Computed values

ωB97M-V//ωB97X-D3(BJ) gives the gas-phase electron-impact dissociative ionization ZrF2Cl + e⁻ → F⁺ + ZrFCl + 2e⁻ (remark: not checked against measurements) a thermochemical threshold at 0 K of 24.33 eV.
B2GP-PLYP-D3(BJ)//ωB97X-D3(BJ) predicts that the gas-phase dissociative electron attachment e⁻ + tBuF → CH3CFCH3⁻ + CH3 (parent molecule: tert-butyl fluoride) (remark: not checked against measurements) has a thermochemical threshold at 0 K of 3.64 eV.